At the PET-MAD-S 1.6 (machine-learned potential) level, Cs2PbCl2At2 (space group I4/mmm) (P = 3 GPa) shows a volume per atom of 39.5 Å³ per atom.
According to mBEEF, Mg2CuSi2 (space group P4/mbm) has a volume per atom of 16.2 Å³ per atom.
At the HSEsol level, AgCu5 (space group Pmmm) shows a calculated energy gap of 0.00 eV.
At the r²SCAN level, LiZr3 (space group P63/mmc) shows a formation energy from the elements of 0.27 eV/atom.
At the r²SCANh level, Sc2YAlN4 (space group P3m1) (with the lattice vectors of Sc2InAlN4) shows a calculated minimum direct energy gap of 4.014 eV.
According to r²SCAN, D022 NbPd3 (space group I4/mmm) (strained +1.8% in shear between [110] and [001]) has a calculated energy gap of 0.00 eV.
At the HSEsol level, Co3AgC (space group Pm-3m) (remark: doubtful) shows a longitudinal sound speed in the polycrystalline material of 6.029 km s⁻¹, a shear sound speed (polycrystalline) of 3.360 km s⁻¹ and an elastic Debye temperature θD of 495.8 K.
According to r²SCAN, MgGeZn2SO3 (space group Pmm2) has a highest Γ-point phonon frequency of the simulation cell of 644.4 cm^-1.
According to PBEsol, ordered In0.5Al0.5P0.5As0.5 (space group Pmm2) has a volume per atom of 24.0 Å³ per atom.
At the PBEsol level, AcHgO6I (space group P312) (+3% (0001) biaxial strain) shows a static relative permittivity of 18.9.
According to PET-OMat-S (machine-learned potential), Zr5Co (space group P4/mmm) (strained +1.5% in shear between [100] and [001]) (remark: without LO-TO splitting) has a highest optical phonon frequency at Γ of 189 cm^-1.
At the r²SCAN level, AcAg2BS4 (space group I222) (under uniaxial strain of -3.6% in the [100] direction, other dimensions fixed) shows a minimum optical phonon frequency ω_min at the Γ point (imaginary modes negative) of 31.18 cm^-1.
According to PBEsol, Cd3HgZn2Se6 (space group Cm) has a VRH shear modulus G of 17.88 GPa, a polycrystalline Young's modulus (Hill) of 48.36 GPa, a highest Γ-point phonon frequency of the simulation cell of 217.3 cm^-1, an enthalpy of mixing ΔH_mix from the P3m1 end members Hg2ZnSe3 and Cd2ZnSe3 of 1.336 meV/atom, a Poisson's ratio from the Hill-averaged bulk and shear moduli of 0.353 and a longitudinal sound speed in the polycrystalline material of 3.611 km s⁻¹.
According to r²SCAN+rVV10, Ti2Sn2PtS10 (space group P-3m1) (on the lattice of Zr2Sn2PtS10) has a minimum optical phonon frequency ω_min at the Γ point (imaginary modes negative) of 13.16 cm^-1.
At the r²SCAN level, Al2BP2As (space group I-4m2) (-2.4% (001) biaxial strain) shows an E(ε) − E(0) of 11.99 meV/atom and a mean biaxial stress (tension positive) of -4.555 GPa.
At the MACE-MPA-0 (machine-learned potential) level, Y2NiCuC (space group P4/mmm) shows a formation energy from the elements of -0.33 eV/atom.
At the r²SCAN level, In2CuAg (space group Pm) shows a volume per atom of 19.5 Å³ per atom.
According to r²SCAN+D3(BJ), InSiTe2S (space group C2) (at 2 GPa) has a minimum optical phonon frequency ω_min at the Γ point (imaginary modes negative) of 39.31 cm^-1.
According to PET-OMAD-S (machine-learned potential), Ti2TaW3 (space group Cmmm) (remark: without LO-TO splitting) has a highest optical phonon frequency at Γ of 265 cm^-1.
At the HSE06 level, Ti2CuAl3 (space group R-3m) shows a minimum optical phonon frequency ω_min at the Γ point (imaginary modes negative) of 117.2 cm^-1.
According to PBEsol, Pb3CdSn2S6 (space group C2/m) (remark: doubtful: the gap is so narrow that the bands may be inverted) has a CBM effective mass of 0.16 m₀.
At the PBEsol level, ordered MgS0.5Se0.25Te0.25 (space group I-42m) shows a bulk modulus B0 of 49 GPa.
According to Stillinger-Weber (force field), ordered Zn0.25Hg0.75Te0.25Se0.75 (space group Cm) has a bulk modulus B0 of 54 GPa.
According to PBEsol, Sn2Si2CGe3 (space group Amm2) (-1.5% uniaxial strain along [001]) has a volume per atom of 21.2 Å³ per atom.
According to PET-MAD-S 1.6 (machine-learned potential), InGaAl2N3As (space group Pm) (remark: without LO-TO splitting) has a highest optical phonon frequency at Γ of 606 cm^-1.
According to HISS, NaSc2BiO6 (space group R3) has a calculated minimum direct energy gap of 3.979 eV.
According to MACE-MPA-0 (machine-learned potential), In2Ti2O7 (space group C2/m) (-3% (001) biaxial strain, out-of-plane dimension fixed) has a minimum optical phonon frequency ω_min at the Γ point (imaginary modes negative) of 84.72 cm^-1.
At the PBEsol level, Ti6Ge2Si (space group P-62m) shows a bulk modulus B0 of 144 GPa.
At the LDA level, LaTi2MgC (space group P4/mmm) shows a mean density of states in a window of roughly ±0.2 eV centred on EF of 1.278 states/eV per atom.
According to r²SCAN+D3(BJ), Sb4S5 (space group P21) (remark: without LO-TO splitting) has a highest optical phonon frequency at Γ of 355 cm^-1.
At the PBEsol level, Hf2NbTiN4 (space group Pmm2) shows a minimum optical phonon frequency ω_min at the Γ point (imaginary modes negative) of 125.9 cm^-1.
At the LDA level, ordered Ge0.25Si0.75 (space group P-4m2) (-0.75% (001) biaxial strain) shows a calculated energy gap of 0.26 eV.